formula; space group; case; method; remark; result
alpha-Al₂O₃; R3̄c; Ag interstitial (Agᵢ), M_tot = 2 μ_B at q = +3, M_tot = 1 μ_B at q = +2; DD-r2SCAN; "the same atoms are lower as another defect; such values missed their lab check"; "reorganization energy in charge state +3, from the optimized geometry of charge state +2 1.23 eV; mean number of phonons emitted (Huang–Rhys factor) on relaxing in charge state +3 from the charge +2 geometry 17; ħΩ (charge +3, +3/+2 configuration coordinate) 62 meV; reorganization energy in charge state +2, from the optimized geometry of charge state +3 1.34 eV; mean number of phonons emitted (Huang–Rhys factor) on relaxing in charge state +2 from the charge +3 geometry 18; ħΩ (charge +2, +3/+2 configuration coordinate) 64 meV"
wurtzite ZnO; -; Sb atom occupying a Zn lattice site (Sb_Zn), total magnetic moment 0 μB for q = +3 and 1 μB for q = +2, metastable configuration at q = +3; HSE06; "one charge is never the lowest (negative U); such values missed their lab check"; "reorganization energy in charge state +3, from the optimized geometry of charge state +2 0.96 eV; mean number of phonons emitted (Huang–Rhys factor) on relaxing in charge state +3 from the charge +2 geometry 18; ħΩ (charge +3, +3/+2 configuration coordinate) 51 meV; ħΩ (charge +2, +3/+2 configuration coordinate) 44 meV"
wurtzite BeO; P63mc; vacancy of Be, net spin 1 μB at charge -1 and 0 μB at charge -2; DD-r2SCAN; such values missed their lab check; "reorganization energy in charge state -1, from the optimized geometry of charge state -2 1.39 eV; mean number of phonons emitted (Huang–Rhys factor) on relaxing in charge state -1 from the charge -2 geometry 13; ħΩ (charge -1, -1/-2 configuration coordinate) 98 meV; reorganization energy in charge state -2, from the optimized geometry of charge state -1 1.55 eV; mean number of phonons emitted (Huang–Rhys factor) on relaxing in charge state -2 from the charge -1 geometry 13; ħΩ (charge -2, -1/-2 configuration coordinate) 112 meV"
InGaZnO₄; P2/m; Sn-Li pair (Sn_Ga–Li_Zn), ordered-cation model, N↑ − N↓ equivalent to 1 μB at q = +1 and 0 μB at q = 0; DD-r2SCAN; "from an extrapolated curve; such values missed their lab check"; "reorganization energy in charge state +1, from the optimized geometry of charge state 0 1.07 eV; mean number of phonons emitted (Huang–Rhys factor) on relaxing in charge state +1 from the charge 0 geometry 32"
m-HfO₂; -; Si-C pair (Si_Hf–C_O), oxygen site having 4 hafnium neighbours, mean distance 2.20 Å, excess of spin-up over spin-down worth 1 μB at charge +1 and 0 μB at charge 0; DD-r2SCAN; "it has rearranged away from the named sites; one charge is never the lowest (negative U); such values missed their lab check"; "reorganization energy in charge state +1, from the optimized geometry of charge state 0 1.27 eV; mean number of phonons emitted (Huang–Rhys factor) on relaxing in charge state +1 from the charge 0 geometry 33; ħΩ (charge +1, +1/0 configuration coordinate) 33 meV; reorganization energy in charge state 0, from the optimized geometry of charge state +1 1.19 eV; mean number of phonons emitted (Huang–Rhys factor) on relaxing in charge state 0 from the charge +1 geometry 33; ħΩ (charge 0, +1/0 configuration coordinate) 31 meV"
wurtzite GaN; -; P-Ca pair (P_N–Ca_Ga), total magnetic moment 0 μB for q = +1 and 1 μB for q = 0, metastable configuration at q = +1; DD-r2SCAN; "it has rearranged away from the named sites; such values missed their lab check"; reorganization energy in charge state 0, from the optimized geometry of charge state +1 2.94 eV
sphalerite ZnSe; -; Cr atom occupying a Zn lattice site (Cr_Zn), M_tot = 3 μ_B at q = +1, M_tot = 4 μ_B at q = 0; DD-r2SCAN; such values missed their lab check; "reorganization energy in charge state +1, from the optimized geometry of charge state 0 0.34 eV; mean number of phonons emitted (Huang–Rhys factor) on relaxing in charge state +1 from the charge 0 geometry 21; ħΩ (charge +1, +1/0 configuration coordinate) 15 meV; reorganization energy in charge state 0, from the optimized geometry of charge state +1 0.36 eV; mean number of phonons emitted (Huang–Rhys factor) on relaxing in charge state 0 from the charge +1 geometry 21; ħΩ (charge 0, +1/0 configuration coordinate) 15 meV"
cubic Y₂O₃; -; Sc atom occupying an Y lattice site (Sc_Y), yttrium site having 6 oxygen neighbours, mean distance 2.28 Å, excess of spin-up over spin-down worth 0 μB at charge 0 and 1 μB at charge -1; HSE06; such values missed their lab check; "reorganization energy in charge state 0, from the optimized geometry of charge state -1 1.35 eV; mean number of phonons emitted (Huang–Rhys factor) on relaxing in charge state 0 from the charge -1 geometry 36; ħΩ (charge 0, 0/-1 configuration coordinate) 33 meV; ħΩ (charge -1, 0/-1 configuration coordinate) 33 meV"
cubic CdTe; -; Te self-interstitial (Teᵢ), M_tot = 0 μ_B at q = +2, M_tot = 1 μ_B at q = +1; HISS; "the same atoms are lower as another defect; such values missed their lab check"; reorganization energy in charge state +1, from the optimized geometry of charge state +2 1.43 eV
diamond cubic Si; -; C-Al pair (Cᵢ–Al_Si), total magnetic moment 1 μB for q = 0 and 0 μB for q = -1, metastable configuration at q = 0; r2SCAN; such values missed their lab check; "reorganization energy in charge state 0, from the optimized geometry of charge state -1 0.08 eV; mean number of phonons emitted (Huang–Rhys factor) on relaxing in charge state 0 from the charge -1 geometry 2.7; ħΩ (charge 0, 0/-1 configuration coordinate) 30 meV; reorganization energy in charge state -1, from the optimized geometry of charge state 0 0.08 eV; mean number of phonons emitted (Huang–Rhys factor) on relaxing in charge state -1 from the charge 0 geometry 2.7; ħΩ (charge -1, 0/-1 configuration coordinate) 31 meV"
CaF₂; Fm3̄m; F self-interstitial (Fᵢ), M_tot = 0 μ_B at q = +1, M_tot = 1 μ_B at q = 0; HSE06; "the spin is unsure; may be a broken-symmetry spin state; such values missed their lab check"; "reorganization energy in charge state +1, from the optimized geometry of charge state 0 1.50 eV; reorganization energy in charge state 0, from the optimized geometry of charge state +1 2.78 eV"
3C-SiC; -; F atom occupying a C lattice site (F_C), M_tot = 0 μ_B at q = +3, M_tot = 1 μ_B at q = +2; HSE06; such values missed their lab check; "reorganization energy in charge state +3, from the optimized geometry of charge state +2 0.18 eV; mean number of phonons emitted (Huang–Rhys factor) on relaxing in charge state +3 from the charge +2 geometry 2.5; ħΩ (charge +3, +3/+2 configuration coordinate) 56 meV; reorganization energy in charge state +2, from the optimized geometry of charge state +3 0.16 eV; mean number of phonons emitted (Huang–Rhys factor) on relaxing in charge state +2 from the charge +3 geometry 2.3; ħΩ (charge +2, +3/+2 configuration coordinate) 53 meV"
β-Si3N4; P63/m; Tc on Si's site, net spin 0 μB at charge -3 and 1 μB at charge -4, in a metastable form at charge -4; r2SCAN; "one charge is never the lowest (negative U); an unsure charge correction; one charge would lose its carrier to a band; such values missed their lab check"; "reorganization energy in charge state -3, from the optimized geometry of charge state -4 1.14 eV; mean number of phonons emitted (Huang–Rhys factor) on relaxing in charge state -3 from the charge -4 geometry 27; ħΩ (charge -3, -3/-4 configuration coordinate) 37 meV; reorganization energy in charge state -4, from the optimized geometry of charge state -3 0.87 eV; mean number of phonons emitted (Huang–Rhys factor) on relaxing in charge state -4 from the charge -3 geometry 22; ħΩ (charge -4, -3/-4 configuration coordinate) 32 meV"
HfZrO₄; Pc; H-W pair (Hᵢ–W_Hf), total magnetic moment 1 μB for q = +2 and 2 μB for q = +1, metastable configuration at q = +1; HSE06; "the pair isn't bound at some charges; such values missed their lab check"; "reorganization energy in charge state +2, from the optimized geometry of charge state +1 0.93 eV; mean number of phonons emitted (Huang–Rhys factor) on relaxing in charge state +2 from the charge +1 geometry 17; ħΩ (charge +2, +2/+1 configuration coordinate) 47 meV; reorganization energy in charge state +1, from the optimized geometry of charge state +2 0.94 eV; mean number of phonons emitted (Huang–Rhys factor) on relaxing in charge state +1 from the charge +2 geometry 18; ħΩ (charge +1, +2/+1 configuration coordinate) 46 meV"
rutile TiO₂; -; Ir atom occupying a Ti lattice site (Ir_Ti), M_tot = 0 μ_B at q = -1, M_tot = 1 μ_B at q = -2; DD-r2SCAN; "depends on the cell's size; from an extrapolated curve; such values missed their lab check"; "reorganization energy in charge state -2, from the optimized geometry of charge state -1 0.69 eV; mean number of phonons emitted (Huang–Rhys factor) on relaxing in charge state -2 from the charge -1 geometry 20"
cubic Sc₂O₃; Ia3̄; Sc vacancy defect (Vac_Sc), at the Sc site with 6 O neighbors (average distance 2.12 Å), spin moment 0 μB in the -1 charge state and 1 μB in the -2 charge state, with the -2 charge state in a metastable structure; DD-r2SCAN; "one charge is never the lowest (negative U); a lower electronic state was found; such values missed their lab check"; "reorganization energy in charge state -1, from the optimized geometry of charge state -2 2.79 eV; reorganization energy in charge state -2, from the optimized geometry of charge state -1 4.34 eV"